Computed values

ωB97X-D3(BJ) run on gaseous Sc(NH2)(OiPr)2⁻, doublet, anion of: amidodiisopropoxoscandium finished: E_ZPE = 5.946 eV
ωB97X-D3(BJ) run on gaseous NbF5(NMe3)⁺, doublet, in loosely held pieces, cation of: pentafluoro(trimethylamine)niobium finished: E_ZPE = 3.593 eV
ωB97X-D3(BJ) run on gaseous TeCl(OtBu), name: (tert-butoxo)chlorotellurium finished: E_ZPE = 3.474 eV
ωB97X-D3(BJ) run on gaseous SeMe(OSiMe3)⁺, doublet, cation of: methyl(trimethylsiloxo)selenium finished: E_ZPE = 4.179 eV
ωB97X-D3(BJ) run on gaseous CoCp(CO)(NMe3)⁺, doublet, cation of: carbonyl(cyclopentadienyl)(trimethylamine)cobalt finished: E_ZPE = 5.965 eV